DFT results

Na4MgCdPb2 (space group P-6m2) by r2SCAN -> enthalpy of formation -0.2 eV atom⁻¹
Ba2AlIrO6 (space group Fm-3m) by r2SCAN -> enthalpy of formation -2.4 eV atom⁻¹
Sr2AgZn3 (space group Fmmm) by r2SCAN -> enthalpy of formation -0.3 eV atom⁻¹
Sc4Pt3Au (space group R-3m) by r2SCAN -> enthalpy of formation -1.2 eV atom⁻¹
Tl2RuW3O12 (space group C2/m) by r2SCAN -> enthalpy of formation -1.9 eV atom⁻¹
CaMgAsCl (space group R-3m) by r2SCAN+rVV10 -> enthalpy of formation -1.7 eV atom⁻¹
ScTiIn2 (space group P4/mmm) by r2SCAN -> enthalpy of formation -0.4 eV atom⁻¹
Ca2NiMnO6 (space group P312) by r2SCAN+U -> enthalpy of formation -2.2 eV atom⁻¹
ZrNi6Ge6 (space group P6/mmm) by r2SCAN -> enthalpy of formation -0.3 eV atom⁻¹
In3Ga7 (space group C2/m) by r2SCAN -> enthalpy of formation 0.1 eV atom⁻¹
Ta2O3(TeO3)2 (space group P21/c) by r2SCAN -> enthalpy of formation -2.2 eV atom⁻¹
Sr2Zn2Ga (space group C2/c) by r2SCAN -> enthalpy of formation -0.3 eV atom⁻¹
Y5MgIn3 (space group P63/mcm) by r2SCAN -> enthalpy of formation -0.5 eV atom⁻¹
ScZn2Ga (space group P4/mmm) by r2SCAN -> enthalpy of formation -0.4 eV atom⁻¹
Sr2CaSn6 (space group C2/m) by r2SCAN -> enthalpy of formation -0.5 eV atom⁻¹
La2Ir3CuP4 (space group P-4m2) by r2SCAN -> enthalpy of formation -1.1 eV atom⁻¹
SrNiIrAs2 (space group I-4m2) by r2SCAN -> enthalpy of formation -0.7 eV atom⁻¹
Hf3Rh2PdAl3 (space group P-62m) by r2SCAN -> enthalpy of formation -0.9 eV atom⁻¹
TiCo4Al (space group F-43m) by r2SCAN -> enthalpy of formation -0.2 eV atom⁻¹
MgIn (space group I41/amd) by r2SCAN -> enthalpy of formation -0.1 eV atom⁻¹
Nb2Ir2SnGe (space group Pm) by r2SCAN -> enthalpy of formation -0.7 eV atom⁻¹
RaCrS3 (space group P63/mmc) by r2SCAN -> enthalpy of formation -1.4 eV atom⁻¹
GdHICl (space group P-3m1) by r2SCAN+rVV10 -> enthalpy of formation -1.7 eV atom⁻¹
Cs2PbZn2Te4 (space group C2/m) by r2SCAN+rVV10 -> enthalpy of formation -0.8 eV atom⁻¹